## VCr2Se2Te4 (space group C2/m), two-dimensional (2D) nanosheet, 2 monolayers
rVV10 results
net magnetic moment μ: 0.63 μB/atom

## MoCoSi (space group F-43m)
PBE results
net magnetic moment μ: 0.26 μB/atom

## vanadium(IV) selenide (space group P-3m1)
HSE03 results
remark: not the ground state
net magnetic moment μ: 0.39 μB/atom

## Cr4O4BrCl3, two-dimensional (2D) nanosheet
PBEsol results
net magnetic moment μ: 1.00 μB/atom

## L10 NiPt (110) surface, 11.4 Å thick
vdW-DF-C09 results
net magnetic moment μ: 0.53 μB/atom

## Fe2Co2PtNi (010) surface (space group Amm2), 5.5 Å thick
PBEsol results
net magnetic moment μ: 1.77 μB/atom

## L12 PtNi3 (space group Pm-3m)
PW91 results
net magnetic moment μ: 0.61 μB/atom
measured: saturation moment per atom 0.415 μB (Cu3Au type, 0 K, ordered state)

## vanadium(IV) oxide, thin (100)-oriented layer, thickness ≈ 11 Å
vdW-DF-cx results
net magnetic moment μ: 0.34 μB/atom

## Fe2Co3Ga (space group P4/mmm)
PBEsol results
net magnetic moment μ: 1.60 μB/atom

## Na2MnCl4 (space group Pbam)
revPBE results
net magnetic moment μ: 0.71 μB/atom

## FeCoB2 (010) surface (space group Amm2), 8.6 Å thick
PBE results
net magnetic moment μ: 0.40 μB/atom

## CaMnSn (100) surface (space group P4/nmm), 6.7 Å thick
PBEsol results
remark: not the ground state
net magnetic moment μ: 1.19 μB/atom

## WCoCuAl (110) surface (space group P4mm), 5.9 Å thick
LDA results
net magnetic moment μ: 0.12 μB/atom

## Co (space group Fm-3m)
AM05 results
net magnetic moment μ: 1.60 μB/atom
measured: saturation moment per atom 1.74 μB (fcc, saturation magnetization)

## Co2Pd, thin (001)-oriented layer, ~12 Å thick ({110} of the parent cubic lattice), outermost Co replaced by Mn
PBEsol results
net magnetic moment μ: 1.78 μB/atom

## CoFe (space group P21/m)
AM05 results
net magnetic moment μ: 2.15 μB/atom
measured: CoFe (phase not stated): saturation moment per atom 2.4 μB (293 K)

## MnFeGaBi (space group Pmn21), (100) surface, 8.2 Å film
PBE results
net magnetic moment μ: 1.31 μB/atom

## elemental iron, thin (110)-oriented layer, thickness ≈ 10 Å
WC results
net magnetic moment μ: 2.35 μB/atom

## TbAl4 (space group Imma)
PBEsol results
net magnetic moment μ: 1.16 μB/atom

## RhCoCuNi (space group Pmm2)
PBEsol results
net magnetic moment μ: 0.82 μB/atom

## manganese aluminum germanide, thin (001)-oriented layer, ~12 Å thick, outermost Al replaced by Ga
PBEsol results
net magnetic moment μ: 0.73 μB/atom

## FePd (space group R-3m), (10-10) surface, 4.6 Å film
PBEsol results
net magnetic moment μ: 1.67 μB/atom

## VSnSe4 (space group P2/m), two-dimensional (2D) nanosheet, 2 monolayers
PBE results
remark: doubtful
net magnetic moment μ: 0.15 μB/atom

## L12 MnNi3 (111) surface (space group Pm-3m), 8.2 Å thick
PBEsol results
net magnetic moment μ: 1.32 μB/atom